{"formula": "cubic Ta", "sg": "No. 229", "case": "pure shear stress on the (001) plane in the [100] direction", "xc": "r²SCAN", "true shear stress (at 1.4% shear strain) [GPa]": 1.03, "true shear stress (at 3.5% shear strain) [GPa]": 2.64, "true shear stress (at 7% shear strain) [GPa]": 4.86, "true shear stress (at 10.5% shear strain) [GPa]": 6.09, "true shear stress (at 14% shear strain) [GPa]": 8.37, "true shear stress (at 17.5% shear strain) [GPa]": 11.0}
{"formula": "diamond cubic Si", "sg": "No. 227", "case": "H–Ag defect pair (H_i–Ag_Si), charge -1, spin 1/2, about Cs symmetry, nucleus: H with 1 Si at 1.55 Å and 1 Ag at 1.76 Å, part of the defect, 2.92 Å from the atom with the most spin", "xc": "DD-PBE0 on HSE06 geometries", "remark": "not fully relaxed", "isotropic ¹H hyperfine coupling a [MHz]": -1.26, "axial ¹H hyperfine coupling b (A∥ = a + 2b) [MHz]": -1.39, "net spin on the atom (in its Voronoi cell) [electrons]": 0.022}
{"formula": "diamond (C)", "case": "substitutional Co atom (Co_C)", "xc": "r2SCAN with HSE06 band edges", "remark": "less sure for a partly filled d or f shell; the host's gap may be too narrow; this method missed its lab check", "transition level above valence band (+1/0) [eV]": 2.18, "transition level below conduction band (+1/0) [eV]": 3.12, "transition level above valence band (0/-1) [eV]": 3.54, "transition level below conduction band (0/-1) [eV]": 1.76, "transition level above valence band (-1/-2) [eV]": 4.75, "transition level below conduction band (-1/-2) [eV]": 0.55}
{"formula": "(10-10)-oriented GaN whose outermost Ga atoms each carry one OH and whose outermost N atoms each carry one H", "case": "surface N atom (bonded to H and 3 Ga; donating an H bond to O; 1.7 Å below the surface's top heavy atom; one of 6 alike)", "xc": "PBEsol ΔSCF on r2SCAN+rVV10 geometries", "remark": "its lab check passed, but had no case like this", "core-level N 1s binding energy (from the vacuum level, calibrated to one measured line) [eV]": 403.14, "core-level N 1s binding-energy shift (relative to the substrate's own line) [eV]": 0.81}
{"formula": "imidazole adsorbed on hydroxylated monoclinic HfO2(-111), with 2.3 terminal OH and 2.3 bridging OH per nm²", "case": "associative (non-dissociative) adsorption at 0.76 nm⁻²", "xc": "RPBE-D3//r2SCAN+rVV10", "remark": "not checked against measurements", "adsorption energy (negative if bound) [eV]": -1.36}
{"formula": "an isolated pair of neutral Cs and Hg atoms", "case": "lowest electronic state found, head-on collision, by centre-of-mass energy", "xc": "scalar-relativistic PBE0", "remark": "not checked against measurements", "distance of closest approach (at 1 eV) [Å]": 2.808, "distance of closest approach (at 3 eV) [Å]": 2.386, "distance of closest approach (at 10 eV) [Å]": 1.969, "distance of closest approach (at 30 eV) [Å]": 1.635, "distance of closest approach (at 100 eV) [Å]": 1.310, "distance of closest approach (at 300 eV) [Å]": 1.048}
{"formula": "the aqueous cleavage of the Si-Si bond of Si(OH)3-SiH2OH (a cluster model of silicon) by F⁻", "case": "3 further explicit waters, etchant at 1 mol/L, associative path", "xc": "r2SCAN-D4/SMD//B3LYP-D4", "remark": "this method missed its lab check; the change with temperature is unreliable; a lower path may exist", "log10 of the Eyring rate per bond in s⁻¹ (80 °C, 1 mol/L of etchant)": 2.7}
{"formula": "one Ag atom on free-standing monolayer 1H-MoS2 with one S vacancy in the upper face, at 6% biaxial tension", "case": "where it lands from above, in a periodic sheet of 80 atoms", "xc": "r2SCAN+rVV10", "highest filled level relative to the vacuum (on the atom's side) [eV]": -5.61, "lowest empty level relative to the vacuum (on the atom's side) [eV]": -5.21}
{"formula": "Cu substituting for Ru at the Σ9 (221)[1-10] symmetric tilt grain boundary in CsCl-type RuAl", "case": "3.75 solute atoms per nm²", "xc": "r²SCAN", "shortest Cu-Al distance [Å]": 2.59, "shortest Cu-Ru distance [Å]": 2.82, "Bader charge of the Cu solute [e]": -0.52, "expansion normal to the boundary, relative to the clean one [Å]": 0.02}
{"formula": "pristine wurtzite ZnO(10-10)", "case": "C atom (in C3H8N; bonded to 2 H, N and C) of the adsorbed product of the step Hf(NEtMe)4 → Hf(NEtMe)3* + NEtMe*, adsorbed at an areal density of 0.75/nm²", "xc": "HSE06 ΔSCF on r2SCAN+rVV10 geometries", "remark": "not checked against measurements; the product may have lower forms", "core-level C 1s binding-energy shift (relative to C bonded to 2 H, N and C in gaseous Hf(NEtMe)4) [eV]": -0.71}
{"formula": "amorphous SiO2 with 4.1 OH per nm²", "case": "reaction O-H* + HfI4 → O-HfI3* + HI at a full inhibitor layer of acetic acid (bound by AcOH + OH* → C2H3O2* + H2O; 3.4 per nm²), less one molecule per cell,, 1.45 nm² cell", "xc": "r2SCAN+rVV10", "remark": "an unconfirmed saddle; one patch of a glass that a learned potential made; the slab has a lower form", "reacting H-I distance at the transition state [Å]": 1.76, "reacting Hf-O distance at the transition state [Å]": 2.08, "reacting O-H distance at the transition state [Å]": 1.45, "reacting Hf-I distance at the transition state [Å]": 3.19}
{"formula": "cubic AlAs", "case": "V_Al, charge state -3, free-carrier scattering neglected", "xc": "r2SCAN + T-matrix and Boltzmann transport", "remark": "this method missed its lab check on dopants that give free carriers; the defect's scattering is probably a little low; the change in the bonds probably reaches beyond the atoms calculated; a lower structure may have been missed; this charge state may not be the stable one", "lattice thermal conductivity at 300 K (1e17 defects/cm³) [W/(m K)]": 99.8, "lattice thermal conductivity at 300 K (1e18 defects/cm³) [W/(m K)]": 94.3, "lattice thermal conductivity at 300 K (1e19 defects/cm³) [W/(m K)]": 68.4, "lattice thermal conductivity at 300 K (1e20 defects/cm³) [W/(m K)]": 29.8, "lattice thermal conductivity at 300 K (1e21 defects/cm³) [W/(m K)]": 10.3}
{"formula": "isolated neutral O–As atom pair", "case": "lowest state found, E(AB) − E(A) − E(B)", "xc": "scalar-relativistic LDA", "remark": "not checked against measurements", "interaction energy (0.15 Å apart) [eV]": 8888.6, "interaction energy (0.2 Å apart) [eV]": 5077.8, "interaction energy (0.25 Å apart) [eV]": 3231.3, "interaction energy (0.3 Å apart) [eV]": 2173.2, "interaction energy (0.35 Å apart) [eV]": 1471.8, "interaction energy (0.4 Å apart) [eV]": 1021.4}
{"formula": "the gas-phase dissociative electron attachment e⁻ + Co(CO)2(NO)(OH2) → Co(CO)2(NO)⁻ + H2O", "xc": "ωB97M-V//ωB97X-D3(BJ)", "remark": "not checked against measurements; spin-contaminated", "thermochemical threshold energy at 0 K [eV]": -1.02}
{"formula": "clean Mo(110) surface after uptake of 4.8 S atoms/nm²", "case": "in-plane supercell area: 0.84 nm2", "xc": "r2SCAN+rVV10", "remark": "this method missed its lab check on level shifts", "work function [eV]": 5.11, "change in work function from the unmodified surface [eV]": 0.45}
{"formula": "antiparallel-stacked HfSe2 bilayer in the AbC AcB configuration", "case": "compressive normal stress of 2 GPa across the layers, letters run bottom to top, capital letters denote anions", "xc": "r2SCAN+rVV10", "remark": "not checked against measurements", "valence band maximum relative to the vacuum above (at Γ) [eV]": -5.831, "share of the valence band maximum on layer 1 from the bottom [%]": 73, "share of the valence band maximum on layer 2 from the bottom [%]": 27, "conduction band minimum relative to the vacuum above (at M) [eV]": -4.962, "share of the conduction band minimum on layer 1 from the bottom [%]": 10, "share of the conduction band minimum on layer 2 from the bottom [%]": 90}
{"formula": "cubic GaAs", "sg": "No. 216", "case": "As-site C at the As core of the 90° Lomer dislocation, Burgers vector 1/2⟨110⟩, line along ⟨110⟩, glide plane (001), core structure: 5/7 ring, one defect per 16.0 Å of line", "xc": "r²SCAN", "remark": "the crystal between the cell's cores is strongly sheared", "distance from C to its nearest atom (in the bulk, charge -1) [Å]": 2.04, "Löwdin charge of C (in the bulk, charge -1) [e]": -0.75}
{"formula": "rock-salt MgO", "case": "Pt-on-Mg substitution (Pt_Mg), charge q = 0, 2S = 2, n_def = 1×10²⁰ cm⁻³, T = 300 K, BTE-RTA", "xc": "PBEsol (partly with r2SCAN force constants) + T-matrix and Boltzmann transport", "remark": "the same calculation in r2SCAN missed its lab check; leaves out scattering by the defect's spin or reorientation", "phonon frequency (below which 50% of the heat is carried) [THz]": 7.1, "phonon mean free path (below which 50% of the heat is carried) [nm]": 19}
{"formula": "Br-passivated Ge(001)-(2×1)", "case": "reaction H2(g) + Br* → H* + HBr(g) (exchange with a surface group; the two bonds swap partners) at a surface Ge atom, 2.56 nm² simulation cell", "xc": "r2SCAN+rVV10", "remark": "not checked against measurements", "activation barrier (from the adsorbed state) [eV]": 1.79, "transition-state energy (relative to the separated reactants) [eV]": 1.76, "reverse barrier (from the adsorbed products) [eV]": 1.23}
{"formula": "amorphous In-Zn oxide (In:Zn = 1:1)", "case": "Zn atom (bonded to 4 O at 1.92 to 2.12 Å), defect-free, quenched sample 4", "xc": "r2SCAN with semicore states", "remark": "such values missed their lab check; a learned potential made the glass", "quadrupole coupling C_Q of ⁶⁷Zn [MHz]": 23.8}
{"formula": "monoclinic HfZrO4", "sg": "No. 4", "case": "Ge-on-Zr substitution (Ge_Zr), ordered alloy", "xc": "DD-RSH-CAM", "lowest stable charge [e]": -2}
{"formula": "α-Al2O3 (0001) (hydroxylated, bridging OH: 15.3 nm⁻²)", "case": "Ga atom (bonded to 3 C, and to O of the surface) of intact adsorbed GaMe3, adsorbed at an areal density of 0.73/nm²", "xc": "HSE06 ΔSCF on r2SCAN+rVV10 geometries", "remark": "its lab check passed, but had no case like this; its calibration, in a metal, may not carry over", "core-level Ga 2p3/2 binding energy (from the vacuum level of the adsorbate-free surface, calibrated to one measured line) [eV]": 1120.93}
{"formula": "Hf-substituted anatase TiO2 (1 Hf on Ti sites per 8 formula units)", "case": "film with 0% biaxial strain in the (101) plane, P-42m symmetry, ideal anatase crystal frame, single-domain state at constant strain and 0 K", "xc": "r2SCAN+rVV10 with PBEsol's Born charges and ε∞", "remark": "this method missed its lab check", "permittivity between fields of ±1 MV/cm (normal to the film)": 62.4, "polarization induced by 1 MV/cm (normal to the film, in the stiffer sense) [μC/cm²]": 5.31, "energy density stored at 1 MV/cm (normal to the film, in the stiffer sense) [J/cm³]": 2.57}
{"formula": "a-InGaZnO (In:Ga:Zn = 4:2:3)", "case": "Zn atom (bonded to 5 O; 3.15 Å from the defect) at an O vacancy (charge +2; the missing O was bonded to 1 In, 1 Ga and 1 Zn; nearest metals Zn at 2.0 Å, Ga at 2.5 Å, In at 2.5 Å, Zn at 3.2 Å and Ga at 3.6 Å)", "xc": "HSE06 on r2SCAN geometries", "remark": "such values missed their lab check; a learned potential made the glass", "quadrupole coupling C_Q of ⁶⁷Zn [MHz]": 7.5}